First-principles data

orthorhombic CMn2SiTh (space group Cmcm)
functional: SCAN
largest local moment: 2.61 μ_B
magnetisation μ0M: 0.00 T
magnitude of the spin polarisation of the Fermi-level density of states: 0.00 %
energy advantage of parallel spin alignment over the best alternative arrangement: -188 meV per magnetic atom

tetragonal Ge8Hf16MoO64Zr7 (space group P-42m)
functional: r2SCAN
remark: the magnetic order is undecided
largest local moment: 1.21 μ_B
magnetisation μ0M: 0.02 T

monoclinic In2Te8Zr5 (space group C2/m)
functional: r2SCAN+rVV10
largest local moment: 0.99 μ_B
magnetisation μ0M: 0.00 T
magnitude of the spin polarisation of the Fermi-level density of states: 0.00 %
energy advantage of parallel spin alignment over the best alternative arrangement: -41 meV per magnetic atom

Rb2Ir3O8 (space group C2/m)
functional: r2SCAN
largest local moment: 0.53 μ_B
magnetisation μ0M: 0.00 T

GaCrMo2O8 (space group Cm)
functional: r2SCAN+U
largest local moment: 2.36 μ_B
magnetisation μ0M: 0.00 T
energy advantage of parallel spin alignment over the best alternative arrangement: -17 meV per magnetic atom

SrCeGd11Cu3O24 (space group P1)
functional: HSE06
remark: the magnetic order is undecided
largest local moment: 6.87 μ_B
magnetisation μ0M: 0.15 T
energy advantage of parallel spin alignment over the best alternative arrangement: -2 meV per magnetic atom

tetragonal Ba2FeIO3 (space group P4/nmm)
functional: r2SCAN+rVV10
largest local moment: 3.60 μ_B
magnetisation μ0M: 0.00 T
energy advantage of parallel spin alignment over the best alternative arrangement: -197 meV per magnetic atom

tetragonal CuO6RhV (space group P-42_1m)
functional: r2SCAN
largest local moment: 0.81 μ_B
magnetisation μ0M: 0.00 T
magnitude of the spin polarisation of the Fermi-level density of states: 0.00 %
energy advantage of parallel spin alignment over the best alternative arrangement: -56 meV per magnetic atom

triclinic GeO32TiW7Y7 (space group P1)
functional: HSE06
remark: the magnetic order is undecided
largest local moment: 0.39 μ_B
magnetisation μ0M: 0.02 T
energy advantage of parallel spin alignment over the best alternative arrangement: -6 meV per magnetic atom

Sc2Fe3Co (space group P4332)
functional: r2SCAN
largest local moment: 2.61 μ_B
magnetisation μ0M: 0.90 T
magnitude of the spin polarisation of the Fermi-level density of states: 25 %
energy advantage of parallel spin alignment over the best alternative arrangement: 207 meV per magnetic atom

cubic Ca3Ga2O12V3 (space group Ia-3d)
functional: r2SCAN
remark: the magnetic order is undecided
largest local moment: 0.73 μ_B
magnetisation μ0M: 0.15 T
energy advantage of parallel spin alignment over the best alternative arrangement: 1 meV per magnetic atom

CuHfF7 (space group P21)
functional: r2SCAN+rVV10
largest local moment: 1.25 μ_B
magnetisation μ0M: 0.00 T
energy advantage of parallel spin alignment over the best alternative arrangement: -3 meV per magnetic atom

UZr3C4 (space group Cmmm)
functional: r2SCAN
remark: the magnetic order is undecided
largest local moment: 0.38 μ_B
magnetisation μ0M: 0.00 T
magnitude of the spin polarisation of the Fermi-level density of states: 0.00 %
energy advantage of parallel spin alignment over the best alternative arrangement: -2 meV per magnetic atom

trigonal KN2O2Zr3 (space group P-3m1)
functional: r2SCAN
remark: the magnetic order is undecided
largest local moment: 0.14 μ_B
magnetisation μ0M: 0.08 T
magnitude of the spin polarisation of the Fermi-level density of states: 72 %

tetragonal IrO8Ti3 (space group P-42_1m)
functional: r2SCAN+U
largest local moment: 0.42 μ_B

trigonal OSc3 (space group P-3m1)
functional: r2SCAN
remark: the magnetic order is undecided
largest local moment: 0.40 μ_B
magnetisation μ0M: 0.00 T
magnitude of the spin polarisation of the Fermi-level density of states: 0.00 %
energy advantage of parallel spin alignment over the best alternative arrangement: -4 meV per magnetic atom